Simulation summary

r2SCAN+rVV10 gives cesium silver bismuth sulfide (CsAg2BiS3) (P21/c) a formation energy of -0.59 eV per atom.
HSE predicts that barium vanadium oxide (BaV8O21) (P-1) has a net magnetic moment of 0.00 μB per atom.
r2SCAN+rVV10 predicts that the Li-Y-Ga compound LiYGa4 (P-6m2) has a bulk modulus of 71 GPa.
r²SCAN gives scandium iridium oxide (ScIrO4) (P21/c) a volume of 11.2 Å³ per atom.
r²SCAN predicts that the (10-10) face of niobium cobalt phosphide (Nb2Co12P7) (P-6) has a surface energy of 2.09 J/m².
GGA-PBEsol predicts that the (301) face of lutetium platinum silicide (LuPt2Si) (Pnma) has a work function of 4.36 eV.
r²SCAN gives a neutral vacant oxygen site (Va_O) in silver tantalate (AgTaO3) (R-3c) (O-rich) a formation energy of 4.90 eV.
r²SCAN gives the (310) surface of HfZr4TiSi4 (P4/m) a surface energy of 2.16 J/m².
r²SCAN predicts that hafnium cobalt silicide (Hf2CoSi2) (C2/m) has a net magnetic moment of 0.00 μB per atom.
the study of adsorption in HSE06+D4 (starting from r2SCAN's structures) predicts that the (010) face of ZnSiAsP (Cc) has an adsorption energy of O by HSE06+D4 of 0.29 eV, an adsorption energy of S by HSE06+D4 of -0.21 eV and an adsorption energy of O less that of S by HSE06+D4 of 0.496 eV.
an estimate of the branch point (r2SCAN+rVV10) predicts that Ca2Si5N8 (Cc) has a height of the branch point above the valence-band top of 1.68 eV.
r2SCAN+rVV10 predicts that vanthoffite-type Na6Fe(SO4)4 has an elongation of the equilibrium shape of 1.05, a mean surface energy of the equilibrium shape of 0.53 J/m² and a formation energy of a 5 nm particle of -1.850 eV per atom.
r²SCAN predicts that the (211) face of In2GeTe4 (I-4) (remark: may be polar) has a surface energy of 0.21 J/m².
r2SCAN+rVV10 gives barium phosphide (Ba5P4) (Pnma) (remark: without LO-TO splitting) a highest zone-center phonon frequency of 368 cm⁻¹.
RPBE predicts that the (01-18) surface of CaHf3N4 (R-3m) (slab: large) has an adsorption energy of H by RPBE of -0.36 eV.
r2SCAN+rVV10 predicts that the (10-14) surface of Li2ReBr6 (R-3) has a surface energy of 0.21 J/m².
r2SCAN+rVV10 predicts that copper gallium aluminum sulfide (Cu2GaAlS4) (I-4) has a bulk modulus of 91 GPa.
RPBE predicts that the (111) face of rock salt indium monoselenide (Fm-3m) has an adsorption energy of OH by RPBE of 0.05 eV.
r²SCAN gives the (323) face of Ti-Nb-Ir compound Ti5NbIr6 (Immm) a surface energy of 2.65 J/m².
r²SCAN gives iron aluminum silicide (FeAlSi) (I4mm) a formation energy of -0.23 eV per atom.
r²SCAN predicts that the (112) face of hafnium titanium antimonide (HfTiSb) (I4/mmm) (remark: on (112), O next to Hf, H to Hf and Ti) has a barrier to splitting adsorbed H2O in r2SCAN of 0.36 eV and a transition-state energy for splitting H2O in r2SCAN of -0.525 eV.
r²SCAN gives the (311) surface of FeCo6 (C2/m) a surface energy of 2.50 J/m².
r2SCAN+U predicts that copper metavanadate (CuV2O6) (P-1) has a density of 3.92 g/cm³.
r²SCAN gives DyAl2 (Fd-3m) a volume of 20.0 Å³ per atom.